Simulation summary

TASK predicts that an O vacancy near the SiO2/Si0.75Ge0.25(001) interface, with Si0.75Ge0.25 strained to Si (0.3 Å into the Si0.75Ge0.25 from interface 1, at a site bonded to 2 Si) (remark: one site in one model; shallow levels aren't counted) has a stable charge state across the Si0.75Ge0.25 band gap of 0.00 e. HSE06 gives N on Si's site with added H near the interface of HfO2/SiO2 on Si0.75Ge0.25(001) strained to Si (2.7 Å into the Si0.75Ge0.25 from interface 1, the upper (001) face of Si0.75Ge0.25 against SiO2) (remark: one site in one model; shallow levels aren't counted) a stable charge state across the Si0.75Ge0.25 band gap of 0.00 e.